Simulation summary

crystal & case & theory & remark & result \\
\hline
orthorhombic Ta$_3$N$_5$ & Sn$_{\mathrm{Ta}}$, on the 8f site with 6 N neighbours at a mean 2.09 Å & DD-RSH-CAM & - & distance from the Sn atom to its nearest neighbour, N (charge +3) 2.03 Å; displacement of the Sn atom from the lattice site (charge +3) 0.52 Å; distance from the Sn atom to its nearest neighbour, N (charge -1) 2.03 Å; displacement of the Sn atom from the lattice site (charge -1) 0.06 Å \\
perovskite SrTiO3 with 1 Ba for Sr in 4 formula units & (001) film at -1% biaxial strain, space group P4mm & r2SCAN+rVV10 & not checked against measurements; for one orientation of the dopants & largest displacement of O from its ideal site 0.04 Å \\
BuPO3H2 adsorbed on hydroxylated anatase TiO2(001), with 4.7 terminal OH per nm² & coverage 0.78 per nm², intact & ωB97M-V//r2SCAN+rVV10 & not checked against measurements; the real surface's reconstruction is left out & adsorption energy (negative if bound) -1.78 eV \\
an intermediate of the gas-phase addition WO2Cl2 + BH3 → WH(O)(BH2O)Cl2 & singlet, with both the old and the new bonds & r2SCAN-D4//ωB97X-D3(BJ) & not checked against measurements & enthalpy at 298 K relative to the separated reactants -102.8 kJ/mol \\
amorphous mixed oxide of indium, gallium and zinc in the atomic proportions 1:1:4 & Ga atom (bonded to 4 O; 3.99 Å from the defect) at an O vacancy holding one H (charge -1; as H on metal; the missing O was bonded to 1 Ga and 2 Zn; nearest metals Ga at 1.9 Å, Zn at 2.0 Å, Zn at 2.5 Å, Zn at 3.5 Å and Zn at 3.6 Å) & HSE06 on r2SCAN geometries & such values missed their lab check; a learned potential made the glass; metals trap two of the electrons, and in HSE06 such forms are almost never as stable as charge +1; includes a lasting rearrangement of the glass & quadrupole coupling C_Q of ⁷¹Ga 10.6 MHz \\
gas-phase ion-pair formation e⁻ + ZrCl4(py) → ZrCl3(py)⁺ + Cl⁻ + e⁻ & py: pyridine & ωB97M-V//ωB97X-D3(BJ) & not checked against measurements & thermochemical threshold energy at 0 K 6.80 eV \\
formation of the TeO$_2$Br⁺/Br⁻ ion pair (cation rearranged) in electron collisions with free TeO$_2$Br$_2$ molecules & - & CCSD(T)//ωB97X-D3(BJ) & not checked against measurements & thermochemical threshold energy at 0 K 7.99 eV \\
aqueous cleavage of the Si-Si bond of SiH(OH)-SiH2 in the ring SiH(OH)(SiH2)3 (a cluster model of amorphous silicon) by OH⁻ & 3 further explicit waters, etchant at 1 mol/L, an alternative to the lowest path found, direct path with no adduct & ωB97M-V/C-PCM//B3LYP-D4 & this method missed its lab check & Gibbs energy barrier at 25 °C (largest rise from the reactants or any minimum reached first) 55.9 kJ/mol \\
porous OSG (SiCOH) with CH3/Si = 2/3 (Si$_{27}$C$_{18}$O$_{45}$H$_{54}$ cell) & reaction Si-O + HBr → Si-Br + H-O of one molecule with one Si-O bond, at one 1.64 Å bond picked for a low transition state, with the attacked Si bonded to 3 O and 1 C, and the leaving O to 2 Si at an angle of 128° to the bond, at the transition state & r2SCAN+rVV10 & the glass is a bond-switching model & Bader charge of the attacked Si 2.98 e; Bader charge of the leaving O -1.55 e; Bader charge of the molecule's Br -0.66 e; Bader charge of the transferred H 0.66 e \\
gaseous SiOF(OH) & name: fluoro(hydroxo)oxosilicon & binary-encounter-Bethe (BEB) theory on Hartree-Fock orbitals with an ωB97M-V threshold & not checked against measurements & peak total electron-impact ionization cross section 6.46 Å²; electron energy at the peak of the ionization cross section 98 eV \\
Al[N(CH$_3$)$_2$]3 adsorbed on Al$_3$Ti(110) terminated by a layer of Al atoms & - & optB88-vdW//rev-vdW-DF2 & the same calculation in rev-vdW-DF2 missed its lab check on binding energies & harmonic free energy of adsorption at 10 Pa (200 °C) -1.14 eV; harmonic free energy of adsorption at 10 Pa (300 °C) -0.82 eV; harmonic free energy of adsorption at 10 Pa (400 °C) -0.50 eV \\
bare monoclinic HfO2(-111) & ordered monolayer of the alcohol C4H10O (R-OH → RO* + H*, R = butyl, H* on a surface anion) & optB88-vdW on rev-vdW-DF2 geometries & this kind of calculation missed its lab check; at one density or more, protons moved, so the layer isn't quite the equation's product & packing density with the lowest energy per molecule (out of 2.29 and 4.58) 2.29 molecules/nm² \\